DFT results

hydroxylated monoclinic ZrO2 (-111) surface with a bridging OH density of 4.5 nm⁻², reaction C2H5O* + H2O → EtOH + OH* at a full inhibitor layer of ethanol (bound by EtOH + OH* → C2H5O* + H2O; 4.5 per nm²), in-plane cell area 1.33 nm², pressure of the gas 10 Pa
functional: transition-state theory on optB88-vdW//r2SCAN+rVV10
remark: r2SCAN+rVV10 missed its lab check on layers' densities and losses; a lower path may exist; other bonds change too
lg(r_net / s⁻¹) per site, competing pathways excluded, T = 150 °C: 0.8
lg(r_net / s⁻¹) per site, competing pathways excluded, T = 250 °C: 2.3
lg(r_net / s⁻¹) per site, competing pathways excluded, T = 350 °C: 2.6
lg(r_net / s⁻¹) per site, competing pathways excluded, T = 450 °C: 2.5

non-crystalline Si3N4 with 4.3 surface NH2 and 4.3 surface NH per square nanometer, reaction N-H* + MoCp2H2 → N-MoH(C5H5)2* + H2 (MoCp2H2 = bis(cyclopentadienyl)dihydridomolybdenum) at a full inhibitor layer of acetic acid (bound by AcOH + NH2* → C2H3O2* + NH3; 4.3 per nm²), in-plane cell area 1.16 nm², pressure of the gas 10 Pa
functional: transition-state theory on r2SCAN+rVV10
remark: not checked against measurements; a spectator ligand has slipped on or left its metal; an unconfirmed saddle; its edge-sharing tetrahedra may be unusually reactive; one patch of a glass that a learned potential made; the separated products may be too high; the slab has a lower form; with estimated vibrations
lg(r_net / s⁻¹) per site, competing pathways excluded, T = 150 °C: -29.1
lg(r_net / s⁻¹) per site, competing pathways excluded, T = 250 °C: -23.9
lg(r_net / s⁻¹) per site, competing pathways excluded, T = 350 °C: -20.3

clean W(110) surface, reaction HfCp2Cl2 → Hf(C5H5)2Cl* + Cl* (HfCp2Cl2 = dichlorobis(cyclopentadienyl)hafnium) at a full inhibitor layer of aniline (bound by aniline → C6H6N* + ½ H2; 2.7 per nm²), A = 1.48 nm² per cell
functional: rev-vdW-DF2//r2SCAN+rVV10
remark: not checked against measurements; the top may be a constrained point on the way into the layer
transition-state energy relative to the separated reactants: -0.54 eV

Si0.5Ge0.5(100)-(2×1) slab with one Cl adsorbed on each atom of the surface dimers, PH3 adsorbed, A = 1.22 nm² per cell
functional: optB88-vdW//r2SCAN+rVV10
remark: not checked against measurements; one random arrangement of the alloy
molecular adsorption energy, E(surface + molecule) − E(surface) − E(molecule): -0.20 eV